Relaxed structures from a DFT study of these cases:
- the reaction Mg(dmae)* + Cl* + Hdmae(g) → Mg(dmae)2* + HCl(g) (dmae = 2-dimethylaminoethoxide) at a top Mg atom (originally bonded to 5 Cl) on MgCl2(10-14)
- the reaction Mg(dmae)2* → Mg vacancy + Mg(dmae)2(g) (dmae = 2-dimethylaminoethoxide) at a top Mg atom (originally bonded to 5 Cl) on MgCl2(10-14)
- the reaction Mg* + 2 Cl* → Mg vacancy + MgCl2(g) at a top Mg atom (originally bonded to 5 Cl) on MgCl2(10-14)
- the reaction Mg* + 2 Cl* + 2 Hdmae(g) → Mg vacancy + Mg(dmae)2(g) + 2 HCl(g) (dmae = 2-dimethylaminoethoxide) at a top Mg atom (originally bonded to 5 Cl) on MgCl2(10-14)
- the etch reaction MgCl2(s) + 2 Hdmae(g) → Mg(dmae)2(g) + 2 HCl(g) (dmae = 2-dimethylaminoethoxide) of bulk MgCl2 (R-3m)
- a top Mg atom (originally bonded to 5 Cl) carrying 1 dmae (the surface has 1 Cl fewer; dmae = 2-dimethylaminoethoxide) on MgCl2(10-14)
- a top Mg atom (originally bonded to 5 Cl) carrying 2 dmae (the surface has 2 Cl fewer; dmae = 2-dimethylaminoethoxide) on MgCl2(10-14)

They can include metastable forms and reference structures, such as a clean host or a free molecule. Learned potentials proposed many of the starting structures, and made any amorphous part.

A slab (C8Cl46H20Mg24N2O2), relaxed in r2SCAN+rVV10 with the first 18 atoms held:
102
Lattice="13.0282 0 0 -5.1109 11.9838 0 0 0 27.5" pbc="T T F"
Cl 9.892 1.832 6.002
Cl 6.869 3.83 6.003
Cl 3.846 5.826 6.003
Cl 0.823 7.823 6.002
Cl -2.2 9.82 6
Cl 7.805 11.818 6
Cl 5.068 1.102 6.438
Cl 2.045 3.099 6.439
Cl -0.978 5.096 6.438
Cl 9.027 7.093 6.437
Cl 6.004 9.091 6.437
Cl 2.981 11.088 6.437
Mg 7.574 1.609 6.532
Mg 4.551 3.606 6.533
Mg 1.528 5.603 6.533
Mg -1.496 7.6 6.531
Mg 8.51 9.597 6.531
Mg 5.486 11.595 6.531
Mg 4.958 0.94 8.905
Cl 7.425 1.399 8.945
Mg 1.921 2.951 8.936
Mg -1.1 4.908 8.942
Cl 6.47 6.493 8.948
Mg 8.935 6.919 8.921
Mg 5.901 8.928 8.902
Mg 2.877 10.931 8.908
Cl 5.355 11.376 8.945
Cl 2.493 0.519 8.971
Cl -0.505 2.504 9.013
Cl 4.394 3.399 8.961
Cl 9.48 4.506 8.988
Cl 1.372 5.397 8.969
Cl -1.624 7.374 8.965
Cl 3.436 8.499 8.976
Cl 8.381 9.374 8.957
Cl 0.42 10.49 8.977
Cl 9.958 1.931 11.281
Cl 4.917 0.875 11.383
Mg 6.408 6.406 11.424
Cl 8.881 6.812 11.435
Cl 5.862 8.854 11.379
Cl 2.836 10.868 11.409
Mg 2.45 0.427 11.451
Cl 1.845 2.864 11.476
Mg 9.359 4.344 11.542
Cl -1.182 4.806 11.498
Cl 3.91 5.994 11.549
Mg 3.423 8.46 11.484
Cl -2.068 9.94 11.544
Mg 0.39 10.457 11.485
Mg -0.615 2.356 11.588
Cl 6.895 3.984 11.596
Cl 0.941 7.989 11.588
Cl -5.09 11.935 11.632
O 12.092 2.136 13.611
O 9.279 4.004 13.563
Mg 9.931 1.894 13.657
Cl 2.593 0.427 13.879
Cl 6.418 6.515 13.857
H -0.106 4.008 14.039
Mg 3.99 5.945 13.98
Mg 0.944 7.998 14.017
Cl 3.427 8.448 13.988
Mg -2.157 9.957 13.976
Cl 0.387 10.438 13.988
Mg 12.86 0.16 14.148
Mg 7.176 3.93 14.137
H -2.181 5.167 14.314
H 9.296 5.968 14.255
Cl 7.648 1.582 14.365
Cl 5.416 11.636 14.356
C 9.779 5.004 14.46
C -0.498 3.127 14.551
Cl 1.688 5.82 14.75
Cl 8.613 9.866 14.747
Cl 4.765 3.84 14.796
Cl -1.358 7.804 14.756
H 1.527 2.523 14.976
H -1.349 3.465 15.148
C 0.572 2.611 15.495
C 9.488 4.578 15.886
N 0.227 1.277 16.039
H 9.853 3.556 16.04
H 7.98 6.685 16.005
N 8.029 4.569 16.147
H 11.172 1.614 16.275
H 0.705 3.338 16.309
H 2.266 0.856 16.367
H 10.009 5.223 16.606
H 6.549 5.949 16.736
C 7.634 5.894 16.665
H 7.959 2.574 16.83
C 1.323 0.81 16.905
C 12.042 1.348 16.87
C 7.691 3.57 17.177
H -3.979 11.764 17.206
H 11.846 0.366 17.299
H 6.615 3.596 17.353
H -0.857 2.081 17.677
H 8.07 6.045 17.661
H 1.395 1.443 17.799
H 8.212 3.792 18.117

A slab (C8Cl46H20Mg24N2O2), relaxed in r2SCAN+rVV10 with the first 18 atoms held:
102
Lattice="13.0282 0 0 -5.1109 11.9838 0 0 0 27.5" pbc="T T F"
Cl 9.892 1.832 6.002
Cl 6.869 3.83 6.003
Cl 3.846 5.826 6.003
Cl 0.823 7.823 6.002
Cl -2.2 9.82 6
Cl 7.805 11.818 6
Cl 5.068 1.102 6.438
Cl 2.045 3.099 6.439
Cl -0.978 5.096 6.438
Cl 9.027 7.093 6.437
Cl 6.004 9.091 6.437
Cl 2.981 11.088 6.437
Mg 7.574 1.609 6.532
Mg 4.551 3.606 6.533
Mg 1.528 5.603 6.533
Mg -1.496 7.6 6.531
Mg 8.51 9.597 6.531
Mg 5.486 11.595 6.531
Mg 4.95 0.931 8.909
Cl 7.416 1.391 8.949
Mg 1.913 2.929 8.925
Cl 9.487 4.539 8.944
Mg -1.078 4.909 8.915
Mg 8.927 6.952 8.92
Mg 5.904 8.92 8.928
Mg 2.871 10.928 8.914
Cl 2.49 0.501 8.961
Cl -0.521 2.486 8.968
Cl 4.391 3.383 8.965
Cl 1.387 5.385 8.959
Cl 6.479 6.503 9.009
Cl -1.623 7.382 8.959
Cl 3.446 8.503 8.992
Cl 8.373 9.394 8.956
Cl 0.419 10.482 8.974
Cl 5.346 11.368 8.957
Cl 9.902 1.983 11.265
Mg 2.413 0.405 11.45
Cl 4.892 0.841 11.402
Mg 9.442 4.446 11.438
Cl -1.12 4.801 11.421
Cl 8.885 6.875 11.441
Cl 2.81 10.85 11.433
Mg -0.658 2.311 11.533
Cl 1.809 2.825 11.451
Cl 3.949 5.987 11.477
Mg 6.444 6.41 11.546
Cl 0.926 7.961 11.532
Mg 3.413 8.442 11.499
Cl 5.86 8.835 11.455
Cl -2.101 9.927 11.507
Mg 0.36 10.423 11.483
Cl 7.008 3.995 11.588
Cl 7.896 11.883 11.576
O 12.028 2.042 13.532
Mg 9.826 1.781 13.643
Cl 2.471 0.377 13.886
Cl 9.55 4.341 13.894
Mg 3.887 5.751 13.872
Mg -2.265 9.862 13.93
Mg 0.844 7.855 13.954
Cl 3.337 8.317 13.982
Cl 0.305 10.34 14.003
Mg 12.78 0.117 14.108
Cl 4.536 3.46 14.127
Mg 7.023 3.686 14.117
Cl 6.319 6.276 14.08
O 7.924 1.895 14.216
H 0.659 3.025 14.309
H -0.828 3.968 14.328
Cl 5.294 11.56 14.332
C -0.424 2.962 14.468
Cl -1.485 7.65 14.542
Cl 1.619 5.672 14.703
Cl 8.513 9.834 14.74
H 6.398 1.135 15.389
C 7.485 1.306 15.421
H 7.953 0.328 15.585
C -0.726 2.48 15.87
H 1.836 2.035 15.953
H 11.218 2.357 15.979
N -0.088 1.164 16.122
N 7.189 3.565 16.388
H 8.979 4.676 16.499
C 1.277 1.394 16.631
C 7.841 2.239 16.571
H 8.924 2.399 16.561
H -0.406 3.216 16.621
H 1.799 0.441 16.714
H 5.276 2.731 16.712
H 11.181 0.233 16.818
H 7.508 5.595 16.83
H 5.357 4.484 16.868
C 8.006 4.637 16.983
C 5.886 3.555 17.074
C 12.199 0.417 17.154
H 7.577 11.439 17.315
H 7.576 1.818 17.551
H 1.229 1.87 17.619
H 12.185 0.975 18.1
H 8.14 4.473 18.06
H 6.033 3.457 18.158

A slab (C8Cl46H20Mg24N2O2), relaxed in r2SCAN+rVV10 with the first 18 atoms held:
102
Lattice="13.0282 0 0 -5.1109 11.9838 0 0 0 27.5" pbc="T T F"
Cl 9.892 1.832 6.002
Cl 6.869 3.83 6.003
Cl 3.846 5.826 6.003
Cl 0.823 7.823 6.002
Cl -2.2 9.82 6
Cl 7.805 11.818 6
Cl 5.068 1.102 6.438
Cl 2.045 3.099 6.439
Cl -0.978 5.096 6.438
Cl 9.027 7.093 6.437
Cl 6.004 9.091 6.437
Cl 2.981 11.088 6.437
Mg 7.574 1.609 6.532
Mg 4.551 3.606 6.533
Mg 1.528 5.603 6.533
Mg -1.496 7.6 6.531
Mg 8.51 9.597 6.531
Mg 5.486 11.595 6.531
Mg 4.95 0.931 8.909
Cl 7.418 1.392 8.949
Mg 1.91 2.933 8.939
Cl 9.488 4.532 8.937
Mg -1.076 4.904 8.92
Mg 8.927 6.952 8.915
Mg 5.905 8.922 8.924
Mg 2.874 10.93 8.911
Cl 2.485 0.507 8.976
Cl -0.515 2.491 9.008
Cl 4.388 3.381 8.966
Cl 1.387 5.386 8.962
Cl 6.478 6.504 8.992
Cl -1.624 7.375 8.958
Cl 3.448 8.505 8.98
Cl 8.373 9.397 8.955
Cl 0.421 10.483 8.963
Cl 5.348 11.371 8.957
Cl 9.916 1.977 11.277
Cl 4.902 0.835 11.397
Mg 9.42 4.439 11.418
Cl -1.132 4.811 11.438
Cl 8.876 6.874 11.425
Cl 5.86 8.834 11.446
Cl 2.811 10.846 11.428
Mg 2.424 0.407 11.461
Cl 1.815 2.831 11.49
Cl 3.948 5.982 11.45
Mg 6.439 6.403 11.525
Cl 0.929 7.953 11.504
Mg 3.414 8.437 11.485
Cl -2.1 9.919 11.475
Mg 0.361 10.414 11.472
Mg -0.652 2.347 11.622
Cl 6.987 3.984 11.561
Cl 7.887 11.92 11.618
Mg 9.802 1.746 13.645
O 11.986 2.044 13.633
Mg 3.893 5.738 13.843
Cl 2.532 0.313 13.885
Cl 9.488 4.365 13.854
Mg 0.846 7.837 13.924
Mg -2.269 9.812 13.896
Cl 3.337 8.302 13.965
Cl 0.314 10.306 13.986
Mg 12.751 0.074 14.123
Cl 4.539 3.447 14.122
Mg 7.018 3.686 14.104
Cl 6.309 6.276 14.053
O 7.919 1.892 14.248
H -0.335 3.941 14.166
Cl 5.275 11.522 14.344
Cl -1.48 7.611 14.514
C -0.674 3.013 14.63
Cl 1.623 5.649 14.652
Cl 8.494 9.774 14.657
H 1.369 2.443 15.007
H 11.476 3.283 15.228
H 6.429 1.152 15.478
C 7.512 1.344 15.484
C 0.418 2.497 15.543
H 8.001 0.382 15.677
N 0.11 1.137 16.049
H 2.159 0.749 16.347
H 11.057 1.444 16.319
H 0.548 3.2 16.379
N 7.191 3.629 16.379
H 8.954 4.786 16.45
H 8.951 2.51 16.547
C 7.873 2.326 16.591
H 5.294 2.765 16.725
H 5.342 4.522 16.847
H 7.466 5.674 16.785
C 1.223 0.665 16.891
C 11.933 1.153 16.894
C 7.988 4.73 16.947
C 5.89 3.607 17.069
H -4.053 11.606 17.157
H 11.752 0.148 17.275
H 7.643 1.932 17.591
H 12.061 1.847 17.735
H 1.287 1.268 17.806
H 8.139 4.585 18.025
H 6.04 3.533 18.155

A slab (C8Cl46H20Mg24N2O2), relaxed in r2SCAN+rVV10 with the first 18 atoms held:
102
Lattice="13.0282 0 0 -5.1109 11.9838 0 0 0 27.5" pbc="T T F"
Cl 9.892 1.832 6.002
Cl 6.869 3.83 6.003
Cl 3.846 5.826 6.003
Cl 0.823 7.823 6.002
Cl -2.2 9.82 6
Cl 7.805 11.818 6
Cl 5.068 1.102 6.438
Cl 2.045 3.099 6.439
Cl -0.978 5.096 6.438
Cl 9.027 7.093 6.437
Cl 6.004 9.091 6.437
Cl 2.981 11.088 6.437
Mg 7.574 1.609 6.532
Mg 4.551 3.606 6.533
Mg 1.528 5.603 6.533
Mg -1.496 7.6 6.531
Mg 8.51 9.597 6.531
Mg 5.486 11.595 6.531
Mg 4.964 0.949 8.921
Mg 1.921 2.934 8.921
Mg -1.079 4.921 8.927
Mg 8.916 6.92 8.914
Mg 5.897 8.923 8.914
Cl 8.366 9.377 8.95
Mg 2.869 10.928 8.912
Cl 2.516 0.516 8.964
Cl 7.436 1.398 8.961
Cl -0.526 2.508 8.994
Cl 4.407 3.397 8.959
Cl 9.494 4.493 8.986
Cl 1.392 5.393 8.957
Cl 6.453 6.495 8.989
Cl -1.635 7.378 8.956
Cl 3.432 8.489 8.965
Cl 0.417 10.498 8.983
Cl 5.336 11.376 8.958
Cl 4.898 0.863 11.433
Cl 1.876 2.855 11.427
Cl -1.109 4.841 11.441
Cl 8.866 6.862 11.4
Cl 5.825 8.84 11.425
Cl 2.809 10.829 11.42
Cl 7.907 11.924 11.401
Mg 2.43 0.439 11.471
Mg 9.456 4.4 11.49
Mg 6.432 6.422 11.509
Cl 0.894 7.955 11.548
Mg 3.374 8.396 11.452
Cl -2.1 9.971 11.491
Mg 0.36 10.43 11.495
Mg -0.611 2.373 11.554
Cl 6.964 3.975 11.557
Cl 3.94 5.947 11.555
Cl 9.973 1.988 11.681
O -0.612 2.098 13.552
Mg 12.763 0.03 13.829
Cl 9.433 4.557 13.91
Cl 3.332 8.343 13.923
Mg -2.295 9.86 13.907
Cl 2.352 0.378 13.966
Mg 7.013 3.852 13.998
Mg 3.917 5.848 13.997
Cl 6.375 6.382 14.021
Mg 0.82 7.9 13.988
Cl 0.283 10.361 14
H 4.09 11.139 14.054
H 1.171 2.951 14.227
H -0.226 4.023 14.206
Mg 10.395 2.008 14.282
C 0.095 2.998 14.412
Cl 8.397 9.723 14.362
H 5.465 10.093 14.375
O 10.959 0.131 14.515
Cl 4.654 3.632 14.543
Cl -1.51 7.666 14.543
C 4.97 11.016 14.697
Cl 7.94 1.829 14.854
Cl 1.663 5.816 14.897
C -0.19 2.63 15.85
H -1.555 4.87 15.785
H 6.265 8.918 15.901
H 0.081 1.58 16.019
H 3.621 10.161 16.127
C 4.468 10.874 16.124
N 11.395 2.783 16.157
H 4.06 11.837 16.439
H 0.419 3.232 16.536
C 11.144 4.18 16.558
H 10.077 4.328 16.717
C 5.874 9.082 16.902
H 11.223 0.866 17.021
H 5.02 8.396 17.061
N 5.487 10.471 17.088
C 11.028 1.906 17.282
H 9.965 2.03 17.495
H -1.345 4.403 17.488
H 6.66 8.823 17.613
H 11.598 2.17 18.183
C 4.992 10.655 18.441
H 4.101 10.034 18.648
H 4.717 11.698 18.604
H 5.767 10.383 19.159

A slab (C8Cl46H20Mg24N2O2), relaxed in r2SCAN+rVV10 with the first 18 atoms held:
102
Lattice="13.0282 0 0 -5.1109 11.9838 0 0 0 27.5" pbc="T T F"
Cl 9.892 1.832 6.002
Cl 6.869 3.83 6.003
Cl 3.846 5.826 6.003
Cl 0.823 7.823 6.002
Cl -2.2 9.82 6
Cl 7.805 11.818 6
Cl 5.068 1.102 6.438
Cl 2.045 3.099 6.439
Cl -0.978 5.096 6.438
Cl 9.027 7.093 6.437
Cl 6.004 9.091 6.437
Cl 2.981 11.088 6.437
Mg 7.574 1.609 6.532
Mg 4.551 3.606 6.533
Mg 1.528 5.603 6.533
Mg -1.496 7.6 6.531
Mg 8.51 9.597 6.531
Mg 5.486 11.595 6.531
Mg 4.959 0.941 8.905
Cl 7.427 1.4 8.946
Mg 1.921 2.947 8.924
Mg -1.099 4.912 8.944
Mg 8.936 6.921 8.923
Mg 5.9 8.929 8.904
Mg 2.877 10.932 8.911
Cl 5.353 11.377 8.946
Cl 2.496 0.512 8.957
Cl -0.512 2.503 8.995
Cl 4.397 3.399 8.958
Cl 9.481 4.508 8.996
Cl 1.373 5.397 8.966
Cl 6.47 6.494 8.957
Cl -1.623 7.377 8.965
Cl 3.434 8.501 8.983
Cl 8.38 9.374 8.957
Cl 0.421 10.491 8.983
Cl 9.959 1.932 11.308
Mg 2.441 0.424 11.435
Cl 4.91 0.878 11.384
Cl 1.847 2.86 11.441
Mg 6.41 6.409 11.434
Cl 8.886 6.819 11.44
Cl 5.859 8.859 11.382
Cl 2.837 10.872 11.415
Cl -1.169 4.805 11.495
Mg 3.422 8.463 11.492
Mg 0.392 10.465 11.493
Mg -0.612 2.343 11.554
Cl 6.908 3.991 11.621
Mg 9.374 4.354 11.552
Cl 3.91 5.997 11.566
Cl 0.939 7.997 11.604
Cl -2.068 9.945 11.564
Cl 7.939 11.916 11.614
O -0.889 2.147 13.577
O 9.308 4.023 13.573
Mg 9.964 1.941 13.691
Cl 2.548 0.479 13.865
Cl 6.422 6.536 13.864
Mg 3.986 5.954 13.999
Mg 0.942 8.003 14.034
Cl 3.423 8.457 14.001
Mg -2.14 9.996 13.997
Cl 0.386 10.463 13.998
Mg 12.904 0.182 14.154
Mg 7.2 3.975 14.163
H 0.884 2.985 14.275
H 9.437 5.978 14.273
Cl 7.683 1.631 14.436
H -0.499 4.048 14.357
H -2.096 5.079 14.358
Cl 5.447 11.69 14.396
C -0.193 3.009 14.485
C 9.852 4.985 14.483
Cl 4.783 3.865 14.827
Cl 1.682 5.821 14.769
Cl -1.356 7.83 14.775
Cl 8.648 9.903 14.816
C -0.457 2.552 15.905
C 9.521 4.57 15.903
H 8.122 6.764 15.936
H 2.091 2.048 15.981
H 11.493 2.453 16.056
H 9.813 3.526 16.05
N 0.146 1.221 16.155
N 8.063 4.654 16.154
H -0.089 3.289 16.633
H 10.077 5.176 16.632
C 7.747 6.015 16.629
H 2.02 0.448 16.727
C 1.521 1.413 16.654
H 6.668 6.13 16.714
H 11.395 0.335 16.866
H 7.877 2.687 16.897
C 12.419 0.498 17.196
C 7.665 3.707 17.213
H 6.593 3.801 17.384
H 7.777 11.511 17.36
H 1.491 1.88 17.647
H 8.207 6.177 17.613
H 12.424 1.061 18.138
H 8.197 3.927 18.147

A molecule (C8H20MgN2O2), relaxed in r2SCAN+rVV10:
33
C8H20MgN2O2
Mg 0.779 0.393 0.035
O 0.852 1.255 1.705
C 0.743 0.422 2.797
C -0.026 -0.865 2.449
N 0.459 -1.427 1.169
C 1.811 -1.986 1.306
C -0.446 -2.452 0.653
H 0.2 0.894 3.634
H 1.732 0.145 3.213
H -1.08 -0.612 2.297
H 0.036 -1.617 3.252
H 2.491 -1.223 1.684
H 2.164 -2.313 0.327
H 1.82 -2.836 2.001
H -0.506 -3.316 1.329
H -1.447 -2.035 0.54
H -0.092 -2.791 -0.321
O 1.631 -0.005 -1.594
C 0.975 0.439 -2.721
C -0.537 0.581 -2.473
N -0.788 1.263 -1.183
C -0.422 2.685 -1.247
C -2.183 1.133 -0.767
H 1.087 -0.254 -3.574
H 1.369 1.409 -3.081
H -0.973 -0.419 -2.385
H -1.047 1.107 -3.297
H -1.05 3.223 -1.97
H 0.619 2.785 -1.551
H -0.542 3.13 -0.259
H -2.865 1.624 -1.475
H -2.452 0.077 -0.708
H -2.312 1.587 0.216
